DFT results

crystal	case	functional	remark	core-level Cl 2p3/2 binding-energy shift (relative to Cl bonded to Nb in gaseous NbCl5, a mean over 5 such atoms) [eV]
amorphous HfO₂ with a surface OH density of 6.7 nm⁻²	Cl atom (bonded to Nb, and to Hf of the surface) of intact adsorbed NbCl5, surface coverage 0.84 nm⁻²	PBEsol ΔSCF on r2SCAN+rVV10 geometries	not checked against measurements; one small patch, and a learned potential made the glass; a bond of the surface opens	-2.67